## Im-3m Fe(110) on Fm-3m TiC(100), fit 2
r2SCAN+rVV10 results
separation work: 3.58 J m⁻²
shortest interatomic distance across the interface: 1.99 Å
Φ(Fe) − Φ(TiC): 0.463 eV

## fergusonite LuNbO4 (space group C2/c)
DFT (r2SCAN) results
calculated smallest direct gap: 4.18 eV